First-principles data

Compound & System & Theory & Remark & C_Q (e²qQ/h) of ¹⁷O [MHz] \\
\hline
a-InGaZnO$_4$ & O atom (bonded to 1 In and 2 Zn; to 1 In and 3 Zn without the defect; 3.26 Å from the defect) at interstitial H (charge +1; as a hydroxyl; nearest metals In at 2.4 Å, In at 2.7 Å, Zn at 2.8 Å, Ga at 2.8 Å and In at 2.9 Å) & HSE06 on r2SCAN geometries & such values missed their lab check; a learned potential made the glass & 4.85 \\
amorphous mixed oxide of indium, gallium and zinc in the atomic proportions 3:1:1 & O atom (bonded to 3 In and 1 Ga; 3.41 Å from the defect) at an O vacancy holding two H (charge +2; as one H on metal and a hydroxyl; the missing O was bonded to 2 In and 2 Zn; nearest metals In at 2.0 Å, Zn at 2.2 Å, In at 2.4 Å, Zn at 2.7 Å and Zn at 3.1 Å) & HSE06 on r2SCAN geometries & such values missed their lab check; a learned potential made the glass & -1.76 \\